Simulation summary

Crystal; Case; Theory; Remark; Electric quadrupole coupling constant C_Q of the O-17 nucleus [MHz]; Electric field gradient asymmetry parameter
am-InGaZnO4; "O atom (bonded to 2 Ga and 1 Zn; 2.94 Å from the defect) at an O vacancy (charge +2; the missing O was bonded to 2 In and 1 Ga; nearest metals In at 2.3 Å, In at 2.5 Å, Ga at 3.0 Å, In at 3.2 Å and Ga at 3.4 Å)"; r2SCAN meta-GGA; "such values missed their lab check; a learned potential made the glass"; 4.50; 0.54